Computed values

low quartz (silicon dioxide), (Naᵢ–B_{Si}) defect complex, q = 0, point group C1 | r2SCAN | mean B–O distance (defect B to 2 O neighbours) 1.439 Å | net μ_spin 0 Bohr magnetons